At the RPA@r2SCAN level, Ir5Ag (space group P4/mmm, No. 123) shows a ΔHf of 0.13 eV/atom.
At the r2SCAN+D4+SOC level, Ba2Li6In (space group P-3m1) shows a ΔHf of -0.12 eV/atom.
At the PET-OMat-S (machine-learned potential) level, Mn3Co4Si (space group I4/mmm) shows a ΔHf of -0.26 eV/atom.
According to vdW-DF3-opt2, W3Se2Te4 (space group P-6m2, No. 187) has a ΔHf of -0.16 eV/atom.